DFT results

1. α-cristobalite SiO2(101) with a single-silanol density of 4.9 nm⁻², band of the O-H stretch of OH bonded to Si (one mode per cell) at the reacting site before the step O-Ru(C5H5)* + HCOOH → O-Ru(O2CH)* + CpH (earlier: RuCp2 binds at O-H and loses Cp as CpH), 1.6 nm² per periodic cell: rev-vdW-DF2 d_avg of the bonds involved in the stretching mode 0.976 Å